Computed values

r²SCAN+SOC run on MnP-type WP (Pnma), +2% uniaxial strain along [100], other dimensions held finished: DOS within ~0.2 eV of EF = 0.403 states/eV per atom, strain energy per atom = 5.858 meV/atom, σ (uniaxial, tension positive) = 6.171 GPa
vdW-DF-C09 run on NaAg₄Br₅ (No. 139), -0.8% equibiaxial strain in (001) finished: average volume per atom = 23.0 Å3/atom
PBEsol run on Cd₃PbSe₄ (No. 160), at the lattice parameters of Cd₃HgSe₄ finished: calculated band-gap energy = 0.80 eV
PBEsol+DMFT run on Ti₄CN₃ (No. 47) finished: calculated band-gap energy = 0.00 eV
r²SCAN run on Mg₄SnTe₅ (No. 71) finished: heat of formation = -0.82 eV atom⁻¹
GFN1-xTB (tight binding) run on carbon (No. 166), [11̄00], [0001] shear strain component = +3.6% (remark: doubtful: the k-mesh, or the interpolation on it, may be too coarse; without LO-TO splitting) finished: highest Γ-point phonon frequency = 1516 cm⁻¹; vs observed: unstrained C (diamond, Fd-3m): highest zone-centre phonon = 1332 cm⁻¹ (single crystal, T2g, Raman)
PET-OMat-S (machine-learned potential) run on Ge₄SSeTe₂ (No. 160) finished: heat of formation = -0.14 eV atom⁻¹
vdW-DF3-opt2 run on Ti₂PdSb₃ (No. 115), at the lattice parameters of Hf₂PdSb₃ finished: DOS within ~0.2 eV of EF = 0.770 states/eV per atom
PET-OMAD-S (machine-learned potential) run on CsNa₂Bi (No. 59) finished: average volume per atom = 39.6 Å3/atom
AM05 run on HfIrPdIn (No. 216) finished: average volume per atom = 16.9 Å3/atom
PET-OMAD-S (machine-learned potential) run on Mg₃Zn₂O₅ (No. 166), (0001) biaxial strain, ε∥ = +1.6%, ε⊥ = 0 finished: strain energy per atom = 5.983 meV/atom, ⟨σ∥⟩ (tension positive) = 5.939 GPa
PBEsol run on Fr₂RbBiH₂F₄ (No. 139) finished: heat of formation = -1.70 eV atom⁻¹